First-principles data

r2SCAN gives B6BaO (113) [P4/mmm] an electron work function of 4.02 eV.
r2SCAN gives FeScSi (201) [Pnma] an electron work function of 3.88 eV.
r2SCAN gives ReSiTa2 (001) [P42/n] an electron work function of 4.38 eV.
r2SCAN gives GaNi (20-21) [P6/mmm] (spin polarization neglected) an electron work function of 4.62 eV.
r2SCAN predicts that dhcp iron monohydride (10-11) [P63/mmc] has an electron work function of 4.50 eV.
PBEsol predicts that Fe3Nb2Ru2Sb5Ti3 (130) [Imm2] has an electron work function of 3.92 eV.
r2SCAN gives BiNb6W (312) [Pm-3] an electron work function of 3.82 eV.
r2SCAN+rVV10 gives the (221) surface of Mn2ZnSn [Cmcm] an electron work function of 4.29 eV.
PBEsol gives ditungsten boride (112) [I4/mcm] an electron work function of 4.33 eV.
r2SCAN gives MnO6Os2 (11-1) [C2/m] an electron work function of 5.45 eV.
r2SCAN predicts that the (0001) surface of MnFeGe [P-3m1] has an electron work function of 3.68 eV.
r2SCAN predicts that Li2Mo3N6V (11-20) [P63/mcm] has an electron work function of 3.73 eV.
r2SCAN gives OZr3 (120) [Imma] an electron work function of 3.12 eV.
r2SCAN gives AlCrV (11-21) [P-3m1] an electron work function of 4.07 eV.
r2SCAN predicts that BMn3Sn (110) [Pm-3m] has an electron work function of 3.52 eV.
r2SCAN predicts that Co2Rh (101) [I4/mmm] has an electron work function of 4.41 eV.
r2SCAN+rVV10 predicts that the (111) surface of TiW [Fd-3m] has an electron work function of 3.28 eV.
r2SCAN predicts that the (021) surface of TaNiB [Pmmn] (no spin) has an electron work function of 4.64 eV.
r2SCAN gives the (12-3) surface of Ti6Ni5Ga [P-1] an electron work function of 4.09 eV.
r2SCAN predicts that NNi5 (121) [I4/m] (spin polarization neglected) has an electron work function of 5.34 eV.
r2SCAN predicts that AsCrO3ScSr2 (102) [P4/nmm] has an electron work function of 2.75 eV.
r2SCAN predicts that the (001) surface of SrHf2H6 [P4/nmm] has an electron work function of 1.90 eV.
r2SCAN gives Fe3Lu2Ru (10-10) [P63/mmc] an electron work function of 3.17 eV.
r2SCAN predicts that MnPd6Zr (113) [P4/mmm] has an electron work function of 4.50 eV.
r2SCAN gives O2TeZr2 (102) [I4/mmm] an electron work function of 3.31 eV.
r2SCAN predicts that the (01-12) surface of CaZr2CN2 [P-3m1] has an electron work function of 3.10 eV.
r2SCAN gives C3Hf4P2V (10-14) [P-3m1] an electron work function of 4.01 eV.
r2SCAN+rVV10 predicts that GeLiTe2 (10-14) [R-3m] has an electron work function of 5.01 eV.
r2SCAN gives Cu4MgSc (100) [F-43m] an electron work function of 3.94 eV.
r2SCAN gives Ge2Mn3SiTi3 (10-10) [P-62m] an electron work function of 3.88 eV.
r2SCAN predicts that the (10-12) surface of HfTi2 [P6/mmm] has an electron work function of 3.64 eV.
r2SCAN predicts that the (102) surface of Nb3C2 [Fddd] has an electron work function of 3.61 eV.